subsurface interstitial C under the Si-terminated C54-TiSi2(111) surface, axes a < b < c, 1.5 C atoms/nm², most stable site up to 2.15 Å deep / RPBE on rescaled rev-vdW-DF2 geometries (remark: the same calculation in rev-vdW-DF2 missed its lab check on pure metals; the clean surface is partly reconstructed; a host atom moved far off its site) / absorption energy (C referenced to gas-phase CH4 − 2 H2, negative = exothermic) 2.78 eV
interstitial O in the Rh(110) subsurface, energetically most favourable site 2.15–4.3 Å into the slab, at 1.6 O atoms per square nanometre / BEEF-vdW on rescaled rev-vdW-DF2 geometries (remark: the same calculation in rev-vdW-DF2 missed its lab check on pure metals) / O incorporation energy referenced to gaseous H2O minus H2 (negative means exothermic) 3.52 eV / ΔE relative to on-surface O 3.21 eV